[optB88-vdW//rev-vdW-DF2] reaction RuF5* + AlCl2* → RuF4* + AlCl2F* on the Al/Ru-terminated RuAl(110) surface (remark: this method puts whole depositions too far uphill): ΔE of reaction with adsorbates at infinite separation = -1.74 eV